DFT results

* Nb2InCsO7 in P4/mmm, No. 123: MACE-MPA-0 (machine-learned potential) (remark: without LO-TO splitting) top optical phonon 875 cm-1
* MoTiN2 in P-6, No. 174: PET-OMat-S (machine-learned potential) volume 10.6 Å³/atom